Simulation summary

| formula | space group | system | theory | remark | result |
|---|---|---|---|---|---|
| tantalum hemicarbide | No. 164 | interstitial chlorine atom (Cl_i), Cl_C plus the kicked-out C atom, p_Cl2 = 1 bar, competing compounds not considered | RPBE on rescaled r2SCAN geometries | not checked against measurements; the lowest interstitial has a host atom off its site, which may take a high barrier to reach; in the undisturbed crystal it would dissolve less, bind to vacancies more strongly and perhaps move faster | log₁₀ solubility of Cl (Cl/host atomic ratio) at 100 °C -70.1; log₁₀ solubility of Cl (Cl/host atomic ratio) at 400 °C -40.8; log₁₀ solubility of Cl (Cl/host atomic ratio) at 800 °C -27.1 |
| gaseous SiCl3(iPr-amd)⁺ | - | doublet, cation of: trichloro(N,N'-diisopropylacetamidinato)silane | ωB97X-D3(BJ) | - | shortest centre–ligand Si–Cl bond distance 2.032 Å; maximum Si–Cl distance (central atom to ligand) 2.050 Å; shortest centre–ligand Si–N bond distance 1.900 Å; maximum Si–N distance (central atom to ligand) 2.103 Å; smallest Cl–Si–Cl valence angle 100 degrees; largest chlorine–silicon–chlorine bond angle 121 degrees |
| gallium antimonide | No. 216 | struck Ga lattice atom, PKA bonded to 4 Sb, 144-atom supercell, 0 K, recoil along [0.34 0.92 -1], 49° from the direction to a bonded neighbor, impact parameter 1.1 Å relative to the Ga atom 4.2 Å ahead | r2SCAN molecular dynamics | not checked against measurements | TDE for any surviving defect 6.61 eV; displacement threshold energy E_d for creating a Frenkel pair of any atom 6.61 eV |
| fluorine interstitial in the subsurface region of Ru(10-10) | - | 1.4 F/nm², most stable site at depth ≤ 2.15 Å | rev-vdW-DF2 | a host atom moved far off its site | height of F relative to the top atomic plane of the clean surface -1.28 Å; nearest F–Ru separation 2.01 Å; net Bader charge of F -0.67 e |